DFT results

According to r²SCAN, intermetallic Mn₆NiBi₂ [P6̄2m] (-1% (101̄0) biaxial strain) (remark: doubtful) has a spin polarization around the Fermi energy of 21.97 %.

At the PBEsol level, calcium lanthanum rhodium oxide (CaLa₂RhO₆) [R3̄] ((0001)-plane biaxial strain: -2.25%, cell clamped out of plane) shows a spin polarization around the Fermi energy of -83.02 %, a largest single-site spin moment (m_max) of 0.533 Bohr magnetons, an E_strain of 14.42 meV per atom and a ⟨σ∥⟩ (tension positive) of -8.215 GPa.

At the r²SCAN level, intermetallic Pd₂Co₃Pt₂Ni [I4̄m2] (+1.5% (100) biaxial strain) shows a spin polarization around the Fermi energy of -64.63 %, a largest single-site spin moment (m_max) of 2.233 Bohr magnetons and a ⟨σ∥⟩ (tension positive) of 1.289 GPa.

At the PBEsol level, intermetallic MoFe₇ [P6̄m2] shows a spin polarization around the Fermi energy of -16.22 %, an isotropic shear modulus μ (Hill approximation) of 157.9 GPa, an isotropic Young's modulus in the Voigt–Reuss–Hill (VRH) scheme of 396.9 GPa, an elastic tensor component C11 of 474.1 GPa, an elastic tensor component C12 of 201.1 GPa and an elastic tensor component C13 of 139.2 GPa.